{"compound": "H-adsorbed InP(110) (θ = 2.7 H/nm², initially adsorbate-free surface)", "system": "1.47 nm² cell", "method": "r2SCAN+rVV10", "remark": "from a provisional projection", "arithmetic mean of the H-In ICOHP over added H atoms bonded to 1 In [eV]": -5.10, "mean ICOBI per H–In bond, added H with 1 In neighbors": 0.90}